1. rutile TiO2 (space group P42/mnm, no. 136), (0 0 1) face, 11.7 Å slab: Buckingham (force field) surface energy 2.40 J/m2; vs experiment: TiO2 (rutile, P42/mnm): mean surface energy 2.2 J/m² (surface enthalpy)
2. ordered Mg0.5Cd0.5Cl2 (space group C2/m, no. 12): PBE+D3(BJ) shear modulus (Hill average) 10.87 GPa, Young's modulus (Hill average) 27.81 GPa